Computed values

AcKSe2 in R-3m, on the lattice of AcTlSe2; HSE06 hybrid DFT; theoretical energy gap: 3.31 eV
MgS in C2/m; DFT-LDA; theoretical energy gap: 2.52 eV
Ca2ScO3Cl in P4/nmm; M06; theoretical energy gap: 6.09 eV
ScAlN2 in P4/mmm, at p = 1.5 GPa; sX-LDA; theoretical energy gap: 1.57 eV
Ba2SnPbO6 in C2/m, uniaxial [100] strain of +2%; DD-r2SCANH; theoretical energy gap: 1.78 eV
ZnBi2SnO6 in R3; revPBE0; theoretical energy gap: 5.03 eV
ZrHf2Ru3 in P4/mmm, lattice fixed to that of ZrTi2Ru3; r2SCAN meta-GGA; theoretical energy gap: 0.00 eV
LaPtSi in I41md, -1% (001) biaxial strain; HSE06 hybrid DFT; theoretical energy gap: 0.00 eV [experiment: unstrained LaPtSi (tI12, I41md): band gap = 0 eV (a metal, no gap)]
beta-GaN, -1% (110) biaxial strain; RS-DDH; theoretical energy gap: 3.14 eV [experiment: unstrained GaN (zincblende, F-43m): band gap = 3.3 eV (0 K)]
ZnInGaGeN4 in Pm; DFT (PBEsol); theoretical energy gap: 0.00 eV
Rb2CrF5 in P4/mmm, +3% (001) biaxial strain; DFT (PBEsol); theoretical energy gap: 1.59 eV
BaMg3La2 in P4/mmm, -4.5% strain along [110], no Poisson relaxation; HSE06 hybrid DFT; theoretical energy gap: 0.00 eV